gaseous Pd(O2CH) (name: (formato)palladium) was studied in ωB97M-V//ωB97X-D3(BJ), where its proportion of Pd 4d character in the vertically ionised molecular orbital equals 79 %, its proportion of O 2p character in the vertically ionised molecular orbital equals 14 % and its r_rms of the orbital vacated on vertical ionisation equals 1.2 Å. gaseous Pd(CO)4 (name: tetracarbonylpalladium) was studied in ωB97M-V//ωB97X-D3(BJ), where its proportion of Pd 4d character in the vertically ionised molecular orbital equals 62 %, its proportion of C 2s character in the vertically ionised molecular orbital equals 15 %, its proportion of C 2p character in the vertically ionised molecular orbital equals 13 %, its proportion of O 2p character in the vertically ionised molecular orbital equals 7 % and its r_rms of the orbital vacated on vertical ionisation equals 1.5 Å.